Computed values

With r2SCAN+rVV10, we obtain for a (201)-oriented surface of BiNiSe (space group P213, No. 198) (spin polarisation off) a surface energy of 0.75 J/m².
With r2SCAN+rVV10, we obtain for a (100)-oriented surface of As2Se5 (space group Fdd2, No. 43) a surface energy of 0.32 J/m².
With r2SCAN+rVV10, we obtain for a (10-13)-oriented surface of SrAg2Se2 (space group P-3m1, No. 164) a surface energy of 0.56 J/m².
With r2SCAN, we obtain for the (001) surface of Mn8Ge (space group Fmmm) a surface energy of 1.36 J/m².
Calculations on a (11-21)-oriented surface of Y3RuAl3Si2 (space group P-62m, No. 189) with r2SCAN yield a surface energy of 1.50 J/m².
Calculations on a (101)-oriented surface of MgBeS2 (space group I-42d, No. 122) with r2SCAN yield a surface energy of 0.78 J/m².
With r2SCAN, we obtain for a (110)-oriented surface of Al2SiTe (space group Pna21, No. 33) (remark: may be polar) a surface energy of 0.68 J/m².
With r2SCAN, we obtain for a (0001)-oriented surface of LuMn6AlGe5 (space group P6mm, No. 183) a surface energy of 1.45 J/m².
With r2SCAN, we obtain for a (111)-oriented surface of Lu2Mo4O15 (space group P21/c, No. 14) a surface energy of 0.54 J/m².
With r2SCAN, we obtain for the (151) surface of ZrIr (space group Cmcm) a surface energy of 1.90 J/m².
Calculations on a (112)-oriented surface of Sr2RuTaO6 (space group P21/c, No. 14) with r2SCAN yield a surface energy of 1.43 J/m².
With r2SCAN+rVV10, we obtain for a (10-12)-oriented surface of CsHoTe2 (space group P63/mmc, No. 194) a surface energy of 0.47 J/m².
With r2SCAN, we obtain for a (010)-oriented surface of SnB4O7 (space group Pmn21, No. 31) a surface energy of 0.58 J/m².
With r2SCAN, we obtain for a (31-1)-oriented surface of Ca4Al2Si2O11 (space group C2, No. 5) a surface energy of 1.27 J/m².
Calculations on a (511)-oriented surface of GaTa4Te4Se4 (space group F-43m, No. 216) with r2SCAN yield a surface energy of 0.40 J/m².
With LDA, we obtain for a (100)-oriented surface of LiMgVO4 (space group Cmcm, No. 63) a surface energy of 1.02 J/m².
With r2SCAN, we obtain for a (001)-oriented surface of LiCaP (space group Pnma, No. 62) a surface energy of 0.93 J/m².
With r2SCAN+rVV10, we obtain for a (02-21)-oriented surface of ordered PrTe0.5S0.5 (space group R3m, No. 160) a surface energy of 1.14 J/m².
With r2SCAN+rVV10, we obtain for a (101)-oriented surface of BaSn(PO4)2 (space group C2/m, No. 12) a surface energy of 0.89 J/m².
With PBEsol, we obtain for a (0001)-oriented surface of Bi6IrO12 (space group R-3, No. 148) (remark: perhaps lowered by a distortion) a surface energy of 0.45 J/m².
With r2SCAN, we obtain for a (010)-oriented surface of Th2Cu2Sn (space group Cmmm, No. 65) a surface energy of 1.21 J/m².
Calculations on a (11-20)-oriented surface of lambda-MoFe2 with r2SCAN yield a surface energy of 2.69 J/m².
With r2SCAN+rVV10, we obtain for a (010)-oriented surface of wurtzite-derived ZnSiN2 a surface energy of 2.48 J/m².
With r2SCAN, we obtain for the (21-34) surface of La3AlO6 (space group R-3) a surface energy of 0.84 J/m².